Task: estimate the a collision-limit estimate on PBE0-D3(BJ) result for the gas-phase reaction NbCl → Nb + Cl (remark: not checked against measurements; spin-orbit coupling is treated only roughly).
Answer: upper-bound log10 k(p→∞) at 200 °C, with k in s⁻¹ -32.7, upper-bound log10 k(p→∞) at 300 °C, with k in s⁻¹ -24.5 and upper-bound log10 k(p→∞) at 400 °C, with k in s⁻¹ -18.6

Task: estimate the a collision-limit estimate on PBE0-D3(BJ) result for the gas-phase reaction WO(OH)4 → WO(OH)3 + OH (remark: not checked against measurements).
Answer: upper-bound log10 k(p→∞) at 200 °C, with k in s⁻¹ -24.0, upper-bound log10 k(p→∞) at 300 °C, with k in s⁻¹ -16.6 and upper-bound log10 k(p→∞) at 400 °C, with k in s⁻¹ -11.5

Task: estimate the a collision-limit estimate on ωB97M-V//PBE0-D3(BJ) result for the gas-phase reaction [Zn(NCO)2]2 → 2 Zn(NCO)2 (remark: not checked against measurements).
Answer: upper-bound log10 k(p→∞) at 200 °C, with k in s⁻¹ 6.3, upper-bound log10 k(p→∞) at 300 °C, with k in s⁻¹ 8.5 and upper-bound log10 k(p→∞) at 400 °C, with k in s⁻¹ 10.0

Task: estimate the a collision-limit estimate on ωB97M-V//PBE0-D3(BJ) result for the gas-phase reaction LaCp3(NHMe2) → LaCp3 + HNMe2 (remark: not checked against measurements).
Answer: upper-bound log10 k(p→∞) at 200 °C, with k in s⁻¹ 8.9, upper-bound log10 k(p→∞) at 300 °C, with k in s⁻¹ 10.5 and upper-bound log10 k(p→∞) at 400 °C, with k in s⁻¹ 11.6

Task: estimate the a collision-limit estimate on ωB97M-V//PBE0-D3(BJ) result for the gas-phase reaction [Mg(OMe)2]2 → 2 Mg(OMe)2 (remark: not checked against measurements).
Answer: upper-bound log10 k(p→∞) at 200 °C, with k in s⁻¹ -14.0, upper-bound log10 k(p→∞) at 300 °C, with k in s⁻¹ -8.8 and upper-bound log10 k(p→∞) at 400 °C, with k in s⁻¹ -5.1

Task: estimate the a collision-limit estimate on CCSD(T)//PBE0-D3(BJ) result for the gas-phase reaction TiI2 → TiI + I (remark: not checked against measurements).
Answer: upper-bound log10 k(p→∞) at 200 °C, with k in s⁻¹ -23.8, upper-bound log10 k(p→∞) at 300 °C, with k in s⁻¹ -16.8 and upper-bound log10 k(p→∞) at 400 °C, with k in s⁻¹ -11.9

Task: estimate the a collision-limit estimate on ωB97M(2)//PBE0-D3(BJ) result for the gas-phase reaction TaF5(PH3) → TaF5 + PH3 (remark: not checked against measurements).
Answer: upper-bound log10 k(p→∞) at 200 °C, with k in s⁻¹ 9.6, upper-bound log10 k(p→∞) at 300 °C, with k in s⁻¹ 10.8 and upper-bound log10 k(p→∞) at 400 °C, with k in s⁻¹ 11.5

Task: estimate the a collision-limit estimate on ωB97M-V//PBE0-D3(BJ) result for the gas-phase reaction ZrCp(NMe2)3 → Zr(NMe2)3 + Cp (remark: not checked against measurements).
Answer: upper-bound log10 k(p→∞) at 200 °C, with k in s⁻¹ -25.0, upper-bound log10 k(p→∞) at 300 °C, with k in s⁻¹ -17.1 and upper-bound log10 k(p→∞) at 400 °C, with k in s⁻¹ -11.6

Q: What does a collision-limit estimate on r2SCAN-D4//PBE0-D3(BJ) give for the gas-phase reaction PdCl2(PMe3)2 → PdCl2(PMe3) + PMe3 (remark: not checked against measurements)?
A: The upper-bound log10 k(p→∞) at 200 °C, with k in s⁻¹ is 0.0, the upper-bound log10 k(p→∞) at 300 °C, with k in s⁻¹ is 3.4 and the upper-bound log10 k(p→∞) at 400 °C, with k in s⁻¹ is 5.7.

Q: What does a collision-limit estimate on PBE0-D3(BJ) give for the gas-phase reaction PH2(SiMe3) → PH2 + SiMe3 (remark: not checked against measurements)?
A: The upper-bound log10 k(p→∞) at 200 °C, with k in s⁻¹ is -15.8, the upper-bound log10 k(p→∞) at 300 °C, with k in s⁻¹ is -9.9 and the upper-bound log10 k(p→∞) at 400 °C, with k in s⁻¹ is -5.8.

Task: estimate the a collision-limit estimate on ωB97M(2)//PBE0-D3(BJ) result for the gas-phase reaction Ge(NMe2) → Ge + NMe2 (remark: not checked against measurements).
Answer: upper-bound log10 k(p→∞) at 200 °C, with k in s⁻¹ -17.9, upper-bound log10 k(p→∞) at 300 °C, with k in s⁻¹ -11.8 and upper-bound log10 k(p→∞) at 400 °C, with k in s⁻¹ -7.6

Q: What does a collision-limit estimate on ωB97M-V//PBE0-D3(BJ) give for the gas-phase reaction AsH2(CF3) → AsH2 + CF3 (remark: not checked against measurements)?
A: The upper-bound log10 k(p→∞) at 200 °C, with k in s⁻¹ is -11.3, the upper-bound log10 k(p→∞) at 300 °C, with k in s⁻¹ is -6.2 and the upper-bound log10 k(p→∞) at 400 °C, with k in s⁻¹ is -2.6.

Task: estimate the a collision-limit estimate on ωB97M(2)//PBE0-D3(BJ) result for the gas-phase reaction SiCl3(acac) → SiCl3 + acac (acac: acetylacetonato) (remark: not checked against measurements).
Answer: upper-bound log10 k(p→∞) at 200 °C, with k in s⁻¹ -24.4, upper-bound log10 k(p→∞) at 300 °C, with k in s⁻¹ -16.5 and upper-bound log10 k(p→∞) at 400 °C, with k in s⁻¹ -11.0

Task: estimate the a collision-limit estimate on ωB97M-V//PBE0-D3(BJ) result for the gas-phase reaction Ti(NMe2)3(NEt2) → Ti(NMe2)2(NEt2) + NMe2 (remark: not checked against measurements; unsure, as CCSD(T) disagrees).
Answer: upper-bound log10 k(p→∞) at 200 °C, with k in s⁻¹ -15.2, upper-bound log10 k(p→∞) at 300 °C, with k in s⁻¹ -9.2 and upper-bound log10 k(p→∞) at 400 °C, with k in s⁻¹ -4.9

Task: estimate the a collision-limit estimate on CCSD(T)//PBE0-D3(BJ) result for the gas-phase reaction Zr(MeCp)(OMe)3 → Zr(MeCp)(OMe)2 + OMe (remark: not checked against measurements).
Answer: upper-bound log10 k(p→∞) at 200 °C, with k in s⁻¹ -29.9, upper-bound log10 k(p→∞) at 300 °C, with k in s⁻¹ -21.3 and upper-bound log10 k(p→∞) at 400 °C, with k in s⁻¹ -15.2

Task: estimate the a collision-limit estimate on PBE0-D3(BJ) result for the gas-phase reaction ZnClI → ZnCl + I (remark: not checked against measurements).
Answer: upper-bound log10 k(p→∞) at 200 °C, with k in s⁻¹ -17.8, upper-bound log10 k(p→∞) at 300 °C, with k in s⁻¹ -11.8 and upper-bound log10 k(p→∞) at 400 °C, with k in s⁻¹ -7.6